Simulation summary

We ran r2SCAN on NbTaCu6Se8 (100) (space group F-43m) and found that its E_surf is 0.45 J/m2.